First-principles data

crystal; symmetry; system; method; remark; total magnetic moment per atom [Bohr magnetons per atom]
tetragonal Ru2Co2Ni; I4mm; -; r2SCAN; doubtful; 0.98
orthorhombic MnNiSn; Cmcm; -; PBEsol; -; 1.10
orthorhombic NiFe3O6; Cmmm; -4.5% axial strain along [001] at fixed cross-section; HSE06; doubtful: the k-mesh, or the interpolation on it, may be too coarse; 0.54
tetragonal YTi4Mn5; P4/mmm; -; PBEsol; -; 0.46
Fe6GaSi; R-3m; -; r2SCAN; -; 1.78
CrRh2Pb; I4/mmm; +2% biaxial strain in the (001) plane, other dimensions held; PBEsol; -; 0.00
double perovskite La2NiPtO6; -; spin-polarized, FM; HSE06; -; 0.20
rhombohedral chromium sesquiselenide; -; -; optB86b-vdW; -; 1.20